Calculated properties

monoclinic MgCdHgZnSe4 (space group Pm) / MACE-MPA-0 (machine-learned potential) / Hill shear modulus 16.14 GPa / E_VRH 43.13 GPa / Poisson's ratio ν_H in the Hill approximation 0.336 / polycrystalline longitudinal sound velocity 3.496 km s⁻¹ / polycrystalline shear wave velocity 1.738 km s⁻¹ / Debye temperature from elastic wave velocities 191.4 K
orthorhombic Cd2HgSTe2 (space group Imm2) / MACE-MPA-0 (machine-learned potential) / Hill shear modulus 13.26 GPa / E_VRH 35.59 GPa / Poisson's ratio ν_H in the Hill approximation 0.342 / polycrystalline longitudinal sound velocity 3.047 km s⁻¹ / polycrystalline shear wave velocity 1.495 km s⁻¹ / Debye temperature from elastic wave velocities 155.5 K
tetragonal SrFeIrP2 (space group I-4m2) / MACE-MPA-0 (machine-learned potential) / Hill shear modulus 32.90 GPa / E_VRH 87.32 GPa / C11 177.8 GPa / C12 47.03 GPa / C13 60.35 GPa / C33 94.97 GPa
orthorhombic HfTaTi2N4 (space group Cmmm) / PET-OMAD-S (machine-learned potential) / Hill shear modulus 146.3 GPa / E_VRH 374.0 GPa / Poisson's ratio ν_H in the Hill approximation 0.278 / polycrystalline longitudinal sound velocity 6.761 km s⁻¹ / polycrystalline shear wave velocity 3.748 km s⁻¹ / Debye temperature from elastic wave velocities 573.4 K
orthorhombic RuPdSi2 (space group Pmc21) / PET-OMat-S (machine-learned potential) / Hill shear modulus 92.30 GPa / E_VRH 236.7 GPa / Poisson's ratio ν_H in the Hill approximation 0.282 / polycrystalline longitudinal sound velocity 6.288 km s⁻¹ / polycrystalline shear wave velocity 3.463 km s⁻¹ / Debye temperature from elastic wave velocities 474.3 K
orthorhombic Ta2WSi6 (space group C222) / PET-OMat-S (machine-learned potential) / Hill shear modulus 135.7 GPa / E_VRH 330.2 GPa / Poisson's ratio ν_H in the Hill approximation 0.217 / polycrystalline longitudinal sound velocity 6.389 km s⁻¹ / polycrystalline shear wave velocity 3.840 km s⁻¹ / Debye temperature from elastic wave velocities 520.7 K
monoclinic Lu2TiO5 (space group C2/c) / SevenNet-l3i5 (machine-learned potential) / Hill shear modulus 64.16 GPa / E_VRH 168.9 GPa / Poisson's ratio ν_H in the Hill approximation 0.317 / polycrystalline longitudinal sound velocity 5.541 km s⁻¹ / polycrystalline shear wave velocity 2.871 km s⁻¹ / Debye temperature from elastic wave velocities 409.6 K
trigonal Mg2Al2Se3Te2 (space group P-3m1) / PET-OMAD-S+D3(BJ) (machine-learned potential) / Hill shear modulus 21.38 GPa / E_VRH 54.61 GPa / C11 83.46 GPa / C12 31.50 GPa / C13 19.60 GPa / C33 64.54 GPa
rhombohedral NaKO (space group R3m) / GGA-PBEsol / Hill shear modulus 16.67 GPa / E_VRH 42.32 GPa / C11 66.88 GPa / C12 20.58 GPa / C13 19.75 GPa
rhombohedral CdNiC2O6 (space group R-3) / SevenNet-0 (machine-learned potential) / Hill shear modulus 35.48 GPa / E_VRH 95.21 GPa / C11 195.9 GPa / C12 100.5 GPa / C13 71.46 GPa / C33 99.22 GPa
Mg2Hg2S3Se (space group P3m1) / PET-OMat-S (machine-learned potential) / Hill shear modulus 16.89 GPa / E_VRH 45.41 GPa / C11 72.26 GPa / C12 40.26 GPa / C13 33.52 GPa / C33 79.33 GPa
Ca2Co2Ge2C (space group C2/m) / PET-OMat-S (machine-learned potential) / Hill shear modulus 46.70 GPa / E_VRH 115.7 GPa / Poisson's ratio ν_H in the Hill approximation 0.239 / polycrystalline longitudinal sound velocity 5.212 km s⁻¹ / polycrystalline shear wave velocity 3.052 km s⁻¹ / Debye temperature from elastic wave velocities 393.3 K
SrScZn2Ga2 (space group P-3m1) / SevenNet-l3i5 (machine-learned potential) / Hill shear modulus 23.43 GPa / E_VRH 61.70 GPa / C11 107.7 GPa / C12 52.96 GPa / C13 36.18 GPa / C33 64.33 GPa
tetragonal TaTi2Mo3 (space group P4/mmm) / PET-MAD-S 1.6 (machine-learned potential) / Hill shear modulus 37.27 GPa / E_VRH 103.9 GPa / C11 232.3 GPa / C12 130.4 GPa / C13 131.6 GPa / C33 222.3 GPa
tetragonal LaFeIrSi2 (space group I-4m2) / MACE-MPA-0 (machine-learned potential) / Hill shear modulus 80.15 GPa / E_VRH 200.2 GPa / C11 246.6 GPa / C12 80.25 GPa / C13 86.75 GPa / C33 198.7 GPa
rhombohedral CsK2CeCl6 (space group R3) / MACE-MPA-0 (machine-learned potential) / Hill shear modulus 3.06 GPa / E_VRH 8.39 GPa / C11 17.21 GPa / C12 10.87 GPa / C13 7.77 GPa / C33 12.50 GPa
tetragonal Mg5PdSn (space group P4/mmm) / PET-OMat-S (machine-learned potential) / Hill shear modulus 25.66 GPa / E_VRH 66.16 GPa / C11 88.17 GPa / C12 26.72 GPa / C13 42.27 GPa / C33 72.42 GPa
tetragonal In4SnGeS2 (space group I-4) / PET-OMAD-S+D3(BJ) (machine-learned potential) / Hill shear modulus 15.97 GPa / E_VRH 43.20 GPa / maximum zone-centre phonon frequency ω_max of the modelled cell 247.7 1/cm / mixing energy relative to In2SnS and In2GeS in the I-42d structure 5.489 meV per atom / Poisson's ratio ν_H in the Hill approximation 0.353 / polycrystalline longitudinal sound velocity 3.645 km s⁻¹
tetragonal Ti2PdCoZn2In2 (space group P-4m2) / PET-OMat-S (machine-learned potential) / Hill shear modulus 28.11 GPa / E_VRH 78.21 GPa / C11 180.5 GPa / C12 68.39 GPa / C13 112.6 GPa / C33 130.5 GPa
tetragonal W3B2 (space group P4/mbm) / PET-OMat-S (machine-learned potential) / Hill shear modulus 163.4 GPa / E_VRH 419.1 GPa / C11 525.8 GPa / C12 189.8 GPa / C13 237.3 GPa / C33 502.7 GPa
Ag2CdSnTe4 (space group I-42m) / PET-OMAD-S+D3(BJ) (machine-learned potential) / Hill shear modulus 12.36 GPa / E_VRH 34.20 GPa / C11 58.12 GPa / C12 44.47 GPa / C13 44.13 GPa / C33 59.16 GPa
In6Se3S (space group Pm) / PET-OMAD-S (machine-learned potential) / Hill shear modulus 16.35 GPa / E_VRH 43.31 GPa / maximum zone-centre phonon frequency ω_max of the modelled cell 176.4 1/cm / mixing energy relative to In3Se2 and In3S2 in the R-3m structure 2.987 meV per atom / Poisson's ratio ν_H in the Hill approximation 0.325 / polycrystalline longitudinal sound velocity 3.158 km s⁻¹
orthorhombic Ni6FeSb (space group Cmmm) / PET-OMat-S (machine-learned potential) / Hill shear modulus 62.99 GPa / E_VRH 168.6 GPa / Poisson's ratio ν_H in the Hill approximation 0.338 / polycrystalline longitudinal sound velocity 5.290 km s⁻¹ / polycrystalline shear wave velocity 2.617 km s⁻¹ / Debye temperature from elastic wave velocities 382.5 K
tetragonal NaHgSbSe4 (space group I-4) / MACE-MPA-0 (machine-learned potential) (remark: doubtful: it relaxed to a cell whose proportions differ from the given one's by over 8%) / Hill shear modulus 3.82 GPa / E_VRH 10.33 GPa / C11 15.43 GPa / C12 7.12 GPa / C13 11.05 GPa / C33 18.14 GPa